Simulation summary

zinc-blende SnC by rev-vdW-DF2 -> energy relative to the Imm2 structure -255.4 meV/atom
4H-SiC (P63mc), started as P63mc by RPBE -> energy relative to the Imm2 structure -355.6 meV/atom
zinc-blende SiGe (F-43m, No. 216) by optB86b-vdW -> energy relative to the Imm2 structure 13.39 meV/atom
SnSi2 (Fm-3m, No. 225) by PET-OMAD-S (machine-learned potential) -> energy relative to the Imm2 structure 592.9 meV/atom